{"compound": "grain-boundary C in fcc Cu (Σ13 symmetric tilt, plane (510), axis [001])", "system": "interstitially segregated, 3.07 solute atoms per square nanometre", "method": "r²SCAN + Landauer transport", "remark": "this method missed its lab check on pure metals' clean boundaries; may not be converged", "ΔRA relative to the clean boundary [fΩ m²]": 0.311, "RA product [fΩ m²]": 0.424, "electron reflection coefficient R (mean) [%]": 32.4, "areal Landauer conductance [×10¹⁵ S/m²]": 0.7642}